{"formula": "monoclinic Ge3Ni2O8(110)", "sg": "C2/m, No. 12", "case": "9.8 Å thick film", "xc": "r2SCAN+rVV10", "largest atomic spin magnetic moment [μB]": 1.676}
{"formula": "orthorhombic EuHgS4Sn", "sg": "Ama2, No. 40", "xc": "HSEsol", "largest atomic spin magnetic moment [μB]": 6.922}
{"formula": "rhombohedral CuF6Ni(11-20)", "sg": "R-3, No. 148", "case": "4.9 Å thick film", "xc": "HSE06", "largest atomic spin magnetic moment [μB]": 2.179}
{"formula": "trigonal HgO", "sg": "P3221, No. 154", "case": "iridium dopant on a mercury site, site fraction 1/12", "xc": "r2SCAN+rVV10", "remark": "doubtful", "largest atomic spin magnetic moment [μB]": 0.605}
{"formula": "orthorhombic NiO3Se(100)", "sg": "Pnma, No. 62", "case": "8.8 Å thick film", "xc": "HSE06", "remark": "not the ground state", "largest atomic spin magnetic moment [μB]": 1.778}
{"formula": "Ni2PtF8", "sg": "C2/m", "case": "(100) surface, 9.2 Å film", "xc": "r2SCAN", "remark": "not the ground state", "largest atomic spin magnetic moment [μB]": 1.739}
{"formula": "tetragonal I3OW", "sg": "P42/mnm, No. 136", "case": "neutral copper at an interstitial site, supercell of 40 atoms", "xc": "r2SCAN", "largest atomic spin magnetic moment [μB]": 0.601}
{"formula": "tetragonal F4K2Ni(001)", "sg": "I4/mmm, No. 139", "case": "6.5 Å thick film", "xc": "HSE06", "remark": "not the ground state", "largest atomic spin magnetic moment [μB]": 1.763}
{"formula": "akimotoite (MgO3Si)", "sg": "R-3, No. 148", "case": "rhenium dopant on a magnesium site, site fraction 1/14", "xc": "HSE06", "remark": "doubtful: differences from other cells or methods may come from unequal k-meshes, smearings or other settings", "largest atomic spin magnetic moment [μB]": 0.609}
{"formula": "monoclinic F4H4O2RbV", "sg": "C2/c, No. 15", "xc": "r2SCAN", "largest atomic spin magnetic moment [μB]": 1.627}
{"formula": "cubic InNi3(311)", "sg": "Pm-3m, No. 221", "case": "5.6 Å thick film", "xc": "HSE06", "remark": "doubtful: the run may have ended in a false, metastable or unconverged electronic or spin state", "largest atomic spin magnetic moment [μB]": 0.984}
{"formula": "monoclinic O7Ti2V2(010)", "sg": "C2/m, No. 12", "case": "4.3 Å thick film", "xc": "r2SCAN+D3(BJ)-ATM", "largest atomic spin magnetic moment [μB]": 1.545}